Simulation summary

[r2SCAN+rVV10] amorphous hydrogenated silicon carbide (a-SiC:H) containing 42 at.% hydrogen (Si40C44H60 model), reaction Si-Si + H2 → Si-H + H-Si of one molecule with one Si-Si bond, at one 2.4 Å bond picked as typical, with the attacked Si bonded to 3 C and 1 Si, and the leaving Si to 1 H, 1 C and 2 Si at angles of 106°, 107° and 115° to the bond (remark: the glass is a bond-switching model): zero-point correction to the energy of the molecule beside the bond before it reacts (relative to the free gas and the empty glass) = 0.06 eV, zero-point correction to the reaction energy (from the free gas and the empty glass) = 0.21 eV
[HSE06+rVV10 on r2SCAN+rVV10 geometries] one Rh atom on free-standing pristine monolayer MoS2 in the 1H phase, under 6% biaxial tension (remark: the same calculation in r2SCAN+rVV10 missed its lab check): binding energy (at its deepest site, against the free atom, positive if bound) = 4.01 eV, energy relative to the free atom (at the transition state for passing through) = -2.45 eV
[DFT-r2SCAN] HfZrO4 (Pc), Si on Hf's site, polar orthorhombic phase, Hf and Zr in alternate (001) planes, charge 0, C1 symmetry, atom: the defect's Si, with 4 O and 1 Zr as neighbours (remark: the structure may be metastable in r2SCAN): single-atom (Einstein) wavenumber (stiffest axis, with all other atoms held) = 721 cm-1, single-atom (Einstein) wavenumber (middle axis, with all other atoms held) = 657 cm-1, single-atom (Einstein) wavenumber (softest axis, with all other atoms held) = 512 cm-1
[DFT-r2SCAN] CuAl2 (I4/mcm, #140), point defect Rh_Al, element-rich limits at μi = μi(pure element) or where a vacancy formation energy reaches zero, other compounds neglected (remark: not checked against measurements): solution energy (Cu-rich, Rh from bulk Rh) = -0.98 eV, solution energy (Al-rich, Rh from bulk Rh) = -0.74 eV
[DFT (LDA)] O-deficient Mg-doped monoclinic Hf0.5Zr0.5O2 (P21/c), 3.12% of cations replaced by Mg, 1.56% of O sites vacant to balance the dopant and 3.12% more vacant and uncompensated, zero external stress, random alloy modelled by one Zr16Hf15MgO61 SQS (remark: not checked against measurements): shortest edge of the pseudocubic cell = 5.061 Å, middle edge of the pseudocubic cell = 5.145 Å, longest edge of the pseudocubic cell = 5.223 Å
[HSE06 on r2SCAN+rVV10 geometries] wurtzite AlN doped with 16.7% B on the cation sites, (0001) epitaxial film, -1% biaxial strain, alloy modeled by one Al40B8N48 SQS, polarization reversal of 48 formula units along the lowest path found without constraints (remark: not checked against measurements): switching barrier = 80.3 meV per formula unit
[RPBE//r2SCAN+rVV10] 4H-SiC(0001), with one H on each top Si atom, after adsorbing 2.0 O per nm², removal of one surface atom as Si(g), 0.98 nm² cell (remark: not checked against measurements; a rebuilt layer, which a real surface needn't reach; an upper bound; on the hexagonally stacked one of this polytype's two terraces): removal energy (at the easiest site found, with any ligands taken from the surface) = 10.77 eV
[transition-state theory on HSE06-D3(BJ)//r2SCAN+rVV10] otherwise hydrogen-covered silicon (001)-(2×1) surface, reaction Si2H6(g) → Si2H5* + H* (dissociative adsorption) at the two atoms of one dimer (bare Si and bare Si), in-plane supercell area 2.36 nm² (remark: r2SCAN+rVV10 missed its lab check on barriers): log10 of the rate of crossing the barrier in s⁻¹ (from the gas at 1 Torr, per free site, 400 °C) = 4.7, log10 of the rate of crossing the barrier in s⁻¹ (from the gas at 1 Torr, per free site, 600 °C) = 4.0, log10 of the rate of crossing the barrier in s⁻¹ (from the gas at 1 Torr, per free site, 800 °C) = 3.6, log10 of the rate of crossing the barrier in s⁻¹ (from the gas at 1 Torr, per free site, 1000 °C) = 3.4, log10 of the rate constant of crossing the barrier in s⁻¹ (from the adsorbed state, 400 °C) = 11.1, log10 of the rate constant of crossing the barrier in s⁻¹ (from the adsorbed state, 600 °C) = 11.4